r²SCAN gives Ra2YOsO6 (#225) a conduction-band density-of-states effective mass of 1.3 m₀, a Nc at 300 K of 3.6e+19 per cm³, a CB1–CB2 separation within the CBM spin channel of 0.58 eV, a hole mass of 2.4 m₀, a valence band DOS mass of 3.5 m₀ and a valence band effective density of states Nv at 300 K of 1.6e+20 per cm³.

r2SCAN+rVV10 predicts that Ba2GdAg5Se6 (#12) has a conduction-band density-of-states effective mass of 0.83 m₀, a Nc at 300 K of 1.9e+19 per cm³, a CB1–CB2 separation within the CBM spin channel of 0.28 eV, a hole mass of 0.77 m₀, a valence band DOS mass of 0.86 m₀ and a valence band effective density of states Nv at 300 K of 2e+19 per cm³.

r²SCAN predicts that Cs4K2CuSi2O8 (#136) has a conduction-band density-of-states effective mass of 12 m₀, a Nc at 300 K of 1.1e+21 per cm³, a CB1–CB2 separation within the CBM spin channel of 0.00 eV, a ΔE from CBM to opposite-spin CBM of 1.41 eV, a hole mass of 22 m₀ and a valence band DOS mass of 11 m₀.

r2SCAN+U gives Ba3U4O12 (#12) a conduction-band density-of-states effective mass of 5.3 m₀, a Nc at 300 K of 3e+20 per cm³, a CB1–CB2 separation within the CBM spin channel of 0.00 eV, a hole mass of 28 m₀, a valence band DOS mass of 12 m₀ and a valence band effective density of states Nv at 300 K of 1e+21 per cm³.

r²SCAN gives La5Rh2O12 (#12) a conduction-band density-of-states effective mass of 18 m₀, a Nc at 300 K of 1.9e+21 per cm³, a CB1–CB2 separation within the CBM spin channel of 0.00 eV, a hole mass of 9.4 m₀, a valence band DOS mass of 6.1 m₀ and a valence band effective density of states Nv at 300 K of 3.7e+20 per cm³.

r²SCAN gives TmHO (#216) a conduction-band density-of-states effective mass of 2.3 m₀, a Nc at 300 K of 8.7e+19 per cm³, an energy separation between the two lowest conduction bands of 3.02 eV, a hole mass of 1.5 m₀, a valence band DOS mass of 6.9 m₀ and a valence band effective density of states Nv at 300 K of 4.6e+20 per cm³.

r²SCAN gives Cu2AlBSe4 (I-4) a conduction-band density-of-states effective mass of 0.18 m₀, a Nc at 300 K of 1.9e+18 per cm³, an energy separation between the two lowest conduction bands of 0.05 eV, a hole mass of 0.88 m₀, a valence band DOS mass of 1.0 m₀ and a valence band effective density of states Nv at 300 K of 2.6e+19 per cm³.

r2SCAN+rVV10 predicts that C13H16FNO (#4) has a conduction-band density-of-states effective mass of 7.2 m₀, a Nc at 300 K of 4.9e+20 per cm³, an energy separation between the two lowest conduction bands of 0.00 eV, a hole mass of 25 m₀, a valence band DOS mass of 12 m₀ and a valence band effective density of states Nv at 300 K of 9.9e+20 per cm³.

r2SCAN+rVV10 gives C17H14CoN2O4 (P-1) a conduction-band density-of-states effective mass of 2.5 m₀, a Nc at 300 K of 1e+20 per cm³, a CB1–CB2 separation within the CBM spin channel of 0.03 eV, a ΔE from CBM to opposite-spin CBM of 0.04 eV, a valence band DOS mass of 12 m₀ and a valence band effective density of states Nv at 300 K of 1e+21 per cm³.

r²SCAN predicts that CsKCrO4 (#11) has a conduction-band density-of-states effective mass of 17 m₀, a Nc at 300 K of 1.7e+21 per cm³, an energy separation between the two lowest conduction bands of 0.00 eV, a hole mass of 7.0 m₀, a valence band DOS mass of 10 m₀ and a valence band effective density of states Nv at 300 K of 8.1e+20 per cm³.

r2SCAN+U predicts that UWO5 (#17) has a conduction-band density-of-states effective mass of 5.7 m₀, a Nc at 300 K of 3.4e+20 per cm³, a CB1–CB2 separation within the CBM spin channel of 0.23 eV, a ΔE from CBM to opposite-spin CBM of 0.03 eV, a hole mass of 2.9 m₀ and a valence band DOS mass of 4.3 m₀.

r²SCAN gives Ag3OsCl2F6 (C2/m) a conduction-band density-of-states effective mass of 23 m₀, a Nc at 300 K of 2.7e+21 per cm³, a CB1–CB2 separation within the CBM spin channel of 0.00 eV, a hole mass of 2.4 m₀, a valence band DOS mass of 5.5 m₀ and a valence band effective density of states Nv at 300 K of 3.2e+20 per cm³.